First-principles data

Compound	Space group	Theory	Calculated band gap [eV]
C7H6AgN5	P21/c, No. 14	HSE06	3.86